Simulation summary

Within HISS, oxygen interstitial close to the amorphous Al2O3/amorphous InGaZnO4 interface (0.9 Å from interface 2 in a-Al2O3, bonded to 2 O for q = +2 and to 3 Al for q = -2) (remark: one site in one model; a metastable level in HSE06; the same calculation in HSE06 missed its lab check) is found to have an ε(-1/-2) − E_VBM, a-InGaZnO4 of 2.38 eV. V_O with 2 N substituting for 2 adjacent O, near the amorphous SiO2/amorphous InGaZnO4 interface (0.8 Å from interface 1 on the amorphous InGaZnO4 side) was studied in HSE (remark: one site in one model; one charge is only metastable; involves a charge at which two N have bonded as N2 or its anion; includes a wider rearrangement of the stack; an unsure charge correction; this method missed its lab check), where its ε(+5/+4) − E_VBM, a-InGaZnO4 equals 2.85 eV.